First-principles data

1. substrate-free HfO2 film with a thickness of 8 cation layers, cut parallel to the (011) plane of the polar Pca21 crystal, polar axis c, at -1.5% biaxial strain, with 1 × (OH⁻ added on the positive face and H⁺ added on the negative face) per 36 Å² cell: PBEsol on r2SCAN+rVV10 geometries (remark: not checked against measurements; the bare film is only metastable) ΔE per surface charge pair added by H2O uptake, vs. the bare slab (negative if favorable) -3.636 eV
2. substrate-free ZrO2 film with a thickness of 6 cation layers, cut parallel to the (001) plane of the polar Pca21 crystal, polar axis c, 1×2 cell, with 1 × (F⁻ added on the positive face and O replaced by F on the negative face) per 53 Å² cell: LDA on r2SCAN+rVV10 geometries (remark: not checked against measurements; includes the effect of the field from its faces' net charge; rough, as the bare film leaves this phase) formation energy per surface charge pair from the bare film and HF, with H2O as byproduct (negative values are favorable) -1.388 eV